Computed values

[DFT-r2SCAN] PbLaLuS₄ [Pnma]: calculated band gap = 1.64 eV
[r2SCAN+rVV10] LiLaPo₂ [P-3m1]: calculated band gap = 1.28 eV
[DFT-HSE06] MgThN₂ [R-3m]: calculated band gap = 2.44 eV
[DFT-r2SCAN] Cu₄HfS₄ [P-43m]: calculated band gap = 1.90 eV